First-principles data

## SnCd14Te16 (Cm, no. 8)
r2SCAN+rVV10 results
bulk modulus K: 35 GPa

## BaSc8Zr31 (P-6m2)
r2SCAN results
bulk modulus K: 82 GPa

## Sc3SiB4 (P-6m2, no. 187)
r2SCAN results
bulk modulus K: 154 GPa

## WTi5Zr3AlO20 (P1, no. 1)
r2SCAN results
bulk modulus K: 189 GPa

## NaZr2Nb2Ge2O (P4/nmm)
r2SCAN results
bulk modulus K: 115 GPa

## Sc6AuNaI12 (R-3, no. 148)
r2SCAN+rVV10 results
bulk modulus K: 23 GPa

## H7Si14C14O3 (R-3, no. 148)
r2SCAN results
bulk modulus K: 71 GPa

## PdSe (P42/m, no. 84)
r2SCAN results
bulk modulus K: 103 GPa

## ordered Ac2Te0.5Se0.5S2 (P2/m, no. 10)
r2SCAN+rVV10 results
bulk modulus K: 56 GPa

## Re2Zn2PbTeO14 (P-31c, no. 163)
r2SCAN+rVV10 results
bulk modulus K: 56 GPa

## ZrBe4N4 (C2/c, no. 15)
r2SCAN results
bulk modulus K: 199 GPa

## Ru4LaCsAs4 (P4/mmm, no. 123)
PBEsol results
bulk modulus K: 67 GPa

## Mn3Li5N3 (P-62m, no. 189)
r2SCAN results
bulk modulus K: 72 GPa

## B15C24N13 (P-6, no. 174)
r2SCAN results
bulk modulus K: 133 GPa

## Pa3LiO8 (I4/mmm, no. 139)
r2SCAN results
bulk modulus K: 192 GPa

## BePt (R-3m, no. 166)
r2SCAN results
bulk modulus K: 203 GPa

## Bi12Ir4Li (Im-3, no. 204)
r2SCAN+rVV10 results
bulk modulus K: 88 GPa

## Al12SrSb6Se10 (I-43m, no. 217)
r2SCAN+rVV10 results
bulk modulus K: 47 GPa

## GaCdCuS3 (Cm, no. 8)
r2SCAN results
bulk modulus K: 74 GPa

## GaMgIO6 (P42nm, no. 102)
r2SCAN+rVV10 results
bulk modulus K: 181 GPa

## AlZnAg (P-3m1, no. 164)
r2SCAN results
bulk modulus K: 99 GPa

## zircon-type AmSiO4
r2SCAN results
bulk modulus K: 164 GPa

## Hf2ThO6 (P-31m, no. 162)
r2SCAN results
bulk modulus K: 176 GPa

## LiSbTeO6 (P-31c, no. 163)
r2SCAN results
bulk modulus K: 73 GPa